DFT results

Co2Pd3Ni2 (R3m), (11-20) surface, 3.9 Å film by EAM (force field) => surface energy σ 1.92 J m⁻²
LaSc₂Rh₉ (C2/m, monoclinic), (100) surface, film 8.4 angstroms in thickness by r2SCAN meta-GGA (remark: doubtful: it includes the strain energy of another functional's geometry) => surface energy σ 1.90 J m⁻²
Ca₃Ni₂Ga₄ (C2/m, monoclinic), (010) surface, film 8.6 angstroms in thickness by DFT-LDA (remark: doubtful: it includes the strain energy of another functional's geometry) => surface energy σ 1.16 J m⁻²
La₃Fe₂B₂N₃ (I4/mmm, tetragonal), (100) surface, film 7.3 angstroms in thickness by HSE06 hybrid DFT (remark: doubtful: it includes the strain energy of another functional's geometry) => surface energy σ 1.33 J m⁻²